First-principles data

DFT (r2SCAN) predicts that an extra Rh atom in hydrogenated amorphous silicon, with 10% H (charge -1, mean over cells' lowest sites) (remark: a learned potential made the glass) has a net spin moment of 0.0 μ_B. hybrid DFT (HSE06) gives tin substituting for gallium near the interface of amorphous Al$_{2}$O$_{3}$ on amorphous InGa$_{3}$Zn$_{2}$O$_{8}$ (at a depth of 0.7 Å in amorphous InGa$_{3}$Zn$_{2}$O$_{8}$ from interface 1, 4-fold coordinated by O) (remark: one site in one model) a net spin magnetic moment in charge state 0 of 1 μ_B, a closest-neighbor bond length of the Sn atom, to O, charge state 0 of 2.059 Å, an IAO partial charge on Sn (charge state 0) of 1.36 e and a largest local magnetic moment by Hirshfeld analysis, on Sn, charge state 0 of 0.43 μ_B. hybrid DFT (HSE06) predicts that H_i at the Si$_{3}$N$_{4}$/GaN interface for both polarities of GaN (Ga-polar (0001) GaN/Si$_{3}$N$_{4}$ interface #1, site 2.3 Å into GaN, 1-fold coordinated to N at q = +1, 2-fold to Ga at q = -1) (remark: one site in one model) has a net spin magnetic moment in charge state +1 of 0.00 μ_B, a closest-neighbor bond length of the H atom, to N, charge state +1 of 1.008 Å and an IAO partial charge on H (charge state +1) of 0.26 e. hybrid DFT (HSE06) gives monolayer puckered GeS (free-standing) containing F_S (remark: such sites, shapes and spins missed their lab check) a total magnetic moment (spin only) in charge state +1 of 0.0 μ_B, a d$_{min}$(F–Ge) in charge state +1 of 2.01 Å, a Bader net charge on fluorine in charge state +1 of -0.80 e, a total magnetic moment (spin only) in charge state 0 of 1 μ_B, a d$_{min}$(F–Ge) in charge state 0 of 1.80 Å and a Bader net charge on fluorine in charge state 0 of -0.79 e. hybrid DFT (HSE06) predicts that an O vacancy with 2 N in place of 2 O beside it near the interface of Al2O3 on GaN(0001) (0.8 Å into the amorphous Al2O3 from interface 1, the Ga face, (0001), of GaN against Al2O3) (remark: one site in one model) has a net spin magnetic moment in charge state +1 of 1 μ_B and a largest local magnetic moment by Hirshfeld analysis, on N, charge state +1 of 0.73 μ_B. hybrid DFT (HSE06) predicts that an O vacancy with added F near the interface of orthorhombic Hf0.5Zr0.5O2(100) on amorphous Al2O3 (0.7 Å into the amorphous Al2O3 from interface 1) (remark: one site in one model) has a net spin magnetic moment in charge state +1 of 0.00 μ_B, a closest-neighbor bond length of the F atom, to Al, charge state +1 of 1.810 Å and an IAO partial charge on F (charge state +1) of -0.48 e. DFT (r2SCAN) gives a single Mo interstitial in amorphous SiOₓ, x = 1.75 (in charge state 0, mean value across supercells) (remark: the glass is a bond-switching model) a total magnetization at the diffusion saddle point of 4 μ_B, a Mo nearest-neighbor distance at the top of the migration barrier of 2.21 Å and a deformation energy of the glass at the diffusion transition state of 1.55 eV. hybrid DFT (HSE06) predicts that an O vacancy with added N near the interface of SiO$_{2}$ on the polar faces of Al$_{0.25}$Ga$_{0.75}$N (1.0 Å into amorphous SiO$_{2}$ from interface 1 (metal-polar Al$_{0.25}$Ga$_{0.75}$N(0001)/SiO$_{2}$)) (remark: one site in one model) has a net spin magnetic moment in charge state +3 of 0.00 μ_B, a closest-neighbor bond length of the N atom, to O, charge state +3 of 1.207 Å and an IAO partial charge on N (charge state +3) of -0.10 e. HSE06+D3(BJ) gives a Se vacancy with added N near the interface of amorphous Al2O3 on monolayer WSe2 (1.6 Å into the monolayer WSe2 from interface 1) (remark: one site in one model) a net spin magnetic moment in charge state 0 of 1 μ_B, a closest-neighbor bond length of the N atom, to W, charge state 0 of 1.994 Å, an IAO partial charge on N (charge state 0) of -0.67 e and a largest local magnetic moment by Hirshfeld analysis, on N, charge state 0 of 0.24 μ_B. hybrid DFT (HSE06) gives V_O + Cl near the Al$_{2}$O$_{3}$/In$_{0.5}$Ga$_{0.5}$As(001) interface with cation termination (0.1 Å into the In$_{0.5}$Ga$_{0.5}$As from interface 1, its upper cation-terminated (001) face against Al$_{2}$O$_{3}$) (remark: one site in one model; its depth differs with its charge) a net spin magnetic moment in charge state -1 of 0.00 μ_B, a closest-neighbor bond length of the Cl atom, to In, charge state -1 of 2.623 Å and an IAO partial charge on Cl (charge state -1) of -0.40 e. hybrid DFT (HSE06) predicts that interstitial O atom in the vicinity of the a-HfO$_{2}$/a-In$_{3}$GaZn$_{2}$O$_{8}$ interface (layer: amorphous HfO$_{2}$, distance from interface 1: 5.1 Å, bonded atoms: 3 Hf + 1 O (charge +2), 3 Hf (charge -2)) (remark: one site in one model; the defect moves or rebonds away from this site) has a net spin magnetic moment in charge state +2 of 0.00 μ_B, a shortest bond length of the O atom, to O, charge state +2 of 1.495 Å and an IAO partial charge on O (charge state +2) of -0.42 e. hybrid DFT (HSE06) predicts that an As vacancy near the interface of Al$_{2}$O$_{3}$ on As-terminated GaAs(001) (6.5 Å into the GaAs from interface 1, the upper As-terminated (001) face of GaAs against Al2O3, at a site bonded to 4 Ga) (remark: one site in one model; the defect moves or rebonds away from this site) has a net spin magnetic moment in charge state -3 of 0.00 μ_B and a minimum gallium–gallium separation across the vacancy in the -3 charge state of 2.42 Å. hybrid DFT (HSE06) predicts that V_Si near the SiO$_{2}$/Si(111) interface (3.8 Å into Si from interface 2, 4-fold Si-coordinated site) (remark: one site in one model) has a net spin magnetic moment in charge state +1 of 1 μ_B, a minimum silicon–silicon separation across the vacancy in the +1 charge state of 2.66 Å and a largest local magnetic moment by Hirshfeld analysis, on Si, charge state +1 of 0.41 μ_B. hybrid DFT (HSE06) gives near-interface H interstitial in Al$_{2}$O$_{3}$/Si(001) (0.8 Å into amorphous Al$_{2}$O$_{3}$ from interface 2 (lower Si(001)/Al$_{2}$O$_{3}$ interface), bonded to 1 O at charge +1 and to 1 Si at charge -1) (remark: one site in one model; the defect moves or rebonds away from this site) a net spin magnetic moment in charge state 0 of 1 μ_B, a shortest bond length of the H atom, to H, charge state 0 of 0.761 Å, an IAO partial charge on H (charge state 0) of 0.02 e and a largest local magnetic moment by Hirshfeld analysis, on Si, charge state 0 of 0.50 μ_B. hybrid DFT (HSE06) predicts that N on O's site near the interface of amorphous HfO2 on amorphous InGaZn4O7 (4.0 Å into the amorphous InGaZn4O7 from interface 2, at a site bonded to 1 Ga + 2 Zn) (remark: one site in one model) has a net spin magnetic moment in charge state +1 of 0.00 μ_B, a closest-neighbor bond length of the N atom, to O, charge state +1 of 1.504 Å and an IAO partial charge on N (charge state +1) of -0.90 e. hybrid DFT (HSE06) gives a near-interfacial C DB (three back bonds to Si) with added Cl in a stack of Al$_{2}$O$_{3}$ on (0001)-face 4H-SiC (distance from interface 2 1.0 Å, within 4H-SiC, (000$\bar{1}$) C-face in contact with Al$_{2}$O$_{3}$) (remark: one site in one model) a net spin magnetic moment in charge state -1 of 1 μ_B, a closest-neighbor bond length of the Cl atom, to C, charge state -1 of 1.816 Å, an IAO partial charge on Cl (charge state -1) of 0.11 e and a largest local magnetic moment by Hirshfeld analysis, on C, charge state -1 of 0.56 μ_B. hybrid DFT (HSE06) gives Si on S's site in free-standing monolayer 1T-ZrS2 (remark: a carrier spreads over the cell; such sites, shapes and spins missed their lab check) a total magnetic moment (spin only) in charge state +1 of 1 μ_B, a d$_{min}$(Si–S) in charge state +1 of 2.30 Å, a height of the Si atom above the outermost atomic plane (q = +1) of 0.62 Å and a Bader net charge on silicon in charge state +1 of 0.61 e. hybrid DFT (HSE06) gives P-for-In substitution near the interface of pseudomorphic In$_{0.5}$Ga$_{0.5}$As on InP(001) (1.0 Å from interface 1 on the InP side, at a site with 2 As and 2 P nearest neighbours) (remark: one site in one model) a net spin magnetic moment in charge state +1 of 1 μ_B, a shortest bond length of the P atom, to P, charge state +1 of 2.279 Å, an IAO partial charge on P (charge state +1) of 0.23 e and a largest local magnetic moment by Hirshfeld analysis, on As, charge state +1 of 0.30 μ_B. HSE06-D3(BJ) on r2SCAN+rVV10 geometries gives one F atom on free-standing monolayer h-BN with a four-atom hole (one N and its three neighbours) (at the penetration transition state) (remark: bonds of the sheet break open) a total magnetic moment of 1 μ_B and a calculated occupied–unoccupied gap at the Brillouin-zone centre (68-atom periodic sheet) of 2.01 eV. hybrid DFT (HSE06) gives interstitial O near the interface of SiO2 on the polar faces of 4H-SiC (model 3) (0.7 Å into the amorphous SiO2 from interface 1, the Si face, (0001), of 4H-SiC against SiO2, bonded to 1 C + 1 Si at charge +2, bonded to 2 Si at charge -2) (remark: one site in one model) a net spin magnetic moment in charge state +2 of 0.00 μ_B, a closest-neighbor bond length of the O atom, to C, charge state +2 of 1.257 Å and an IAO partial charge on O (charge state +2) of -0.37 e. hybrid DFT (HSE06) gives a vacant oxygen site near the boundary between amorphous SiO$_{2}$ and the ($\bar{2}$01) face of β-phase Ga$_{2}$O$_{3}$ (0.9 Å into β-Ga$_{2}$O$_{3}$ from interface 2, site bonded to 3 Ga) (remark: one site in one model) a net spin magnetic moment in charge state 0 of 0.00 μ_B and a minimum gallium–gallium separation across the vacancy in the 0 charge state of 2.61 Å. hybrid DFT (HSE06) gives near-interface O interstitial in HfSiO$_{4}$/Si(001) (0.5 Å into the Si from interface 2, the lower (001) face of Si against HfSiO4, bonded to 2 Si at charge 0) (remark: one site in one model) a net spin magnetic moment in charge state 0 of 0.00 μ_B, a closest-neighbor bond length of the O atom, to Si, charge state 0 of 1.620 Å and an IAO partial charge on O (charge state 0) of -0.89 e. hybrid DFT (HSE06) gives an N vacancy with added Cl near the interface of SiO$_{2}$ on the polar faces of GaN (in the GaN, 1.3 Å away from interface 1 with SiO$_{2}$, gallium face (0001)) (remark: one site in one model) a net spin magnetic moment in charge state +1 of 1 μ_B, a closest-neighbor bond length of the Cl atom, to Ga, charge state +1 of 2.394 Å, an IAO partial charge on Cl (charge state +1) of 0.00 e and a largest local magnetic moment by Hirshfeld analysis, on Ga, charge state +1 of 0.56 μ_B. hybrid DFT (HSE06) predicts that C on O's site with added H near the interface of amorphous Al2O3 on β-Ga2O3(-201) (0.8 Å into β-Ga$_{2}$O$_{3}$ from interface 1) (remark: one site in one model; the passivant doesn't stay bonded at the defect; the defect moves or rebonds away from this site) has a net spin magnetic moment in charge state +6 of 1 μ_B and a largest local magnetic moment by Hirshfeld analysis, on Ga, charge state +6 of 0.23 μ_B. rev-vdW-DF2 on r2SCAN+rVV10 geometries predicts that one Br atom on free-standing monolayer h-BN with a four-atom hole (one N and its three neighbours) (at its deepest site) (remark: bonds of the sheet break open) has a total magnetic moment of 1 μ_B, a largest antiparallel local magnetic moment (magnitude, within the PAW sphere) of 0.28 μ_B and a magnitude of the largest atomic moment in its PAW sphere of 0.53 μ_B. hybrid DFT (HSE06) gives B on Si's site with added H near the interface of SiO2 on Si0.75Ge0.25(001) strained to Si (d$_{int}$ = 3.5 Å (in Si$_{0.75}$Ge$_{0.25}$, from interface #1)) (remark: one site in one model) a net spin magnetic moment in charge state -1 of 1 μ_B and a largest local magnetic moment by Hirshfeld analysis, on Ge, charge state -1 of 0.33 μ_B. hybrid DFT (HSE06) predicts that interstitial H atom in the vicinity of the a-La$_{2}$O$_{3}$/a-HfO$_{2}$ interface (layer: amorphous La$_{2}$O$_{3}$, distance from interface 2: 5.3 Å, bonded atoms: 1 La + 1 O (charge +1), 3 La (charge -1)) (remark: one site in one model) has a net spin magnetic moment in charge state +1 of 0.00 μ_B, a closest-neighbor bond length of the H atom, to O, charge state +1 of 0.973 Å and an IAO partial charge on H (charge state +1) of 0.35 e. hybrid DFT (HSE06) predicts that NO on S's site in free-standing monolayer 1T-HfS2 (remark: such sites, shapes and spins missed their lab check) has a total magnetic moment (spin only) in charge state 0 of 1 μ_B and a total magnetic moment (spin only) in charge state -1 of 0.0 μ_B. hybrid DFT (HSE06) gives a regular Ge-Ge bond with added NH near the interface of nitrided GeO2 on Ge(001) (1.1 Å into the Ge from interface 2) (remark: one site in one model; its rebonding leaves an atom further out short of a bond) a net spin magnetic moment in charge state +2 of 0.00 μ_B. hybrid DFT (HSE06) gives a Si dangling bond (backed by three Si, a centre of the Pb family) with P in place of the Si near the interface of interface between Si$_{2}$N$_{2}$O and Si(001) (z = 0.9 Å into Si, with z = 0 at interface 1) (remark: one site in one model) a net spin magnetic moment in charge state 0 of 0.00 μ_B, a closest-neighbor bond length of the P atom, to Si, charge state 0 of 2.289 Å and an IAO partial charge on P (charge state 0) of -0.28 e. r2SCAN+rVV10 predicts that one S atom on free-standing monolayer 1H-WSe$_{2}$ with two Se vacancies, one in each face and as close as they can be (at the penetration transition state) (remark: bonds of the sheet break open) has a total magnetic moment of 2 μ_B. hybrid DFT (HSE06) gives a Si vacancy near the interface of HfO2 on Si(001) (8.5 Å into the Si from interface 2, the lower (001) face of Si against HfO2, at a site bonded to 4 Si) (remark: one site in one model) a net spin magnetic moment in charge state +1 of 1 μ_B, a minimum silicon–silicon separation across the vacancy in the +1 charge state of 2.93 Å and a largest local magnetic moment by Hirshfeld analysis, on Si, charge state +1 of 0.45 μ_B.